| compound | space group | system | functional | remark | result |
|---|---|---|---|---|---|
| (021) BaRh$_{2}$Si$_{9}$ surface | #15 | Si-terminated, with BaRh beneath | r2SCAN | - | surface energy 1.25 J/m² |
| Cu$_{2}$P$_{7}$ | #12 | electron trapped by its own lattice distortion | r2SCAN | no self-trapped carrier was found | trapping energy 0.00 eV |
| wolframite-type ScTaO$_{4}$ | - | Zr at the Sc position (ZrSc), growth conditions most conducive to defect formation | r2SCAN with HSE06 band edges | - | formation energy with Fermi level in mid gap -1.40 eV |
| Yb2MnS4 | Fd-3m | (110) surface, ending in YbMnS2 over YbS2 | r2SCAN | - | work function 5.48 eV |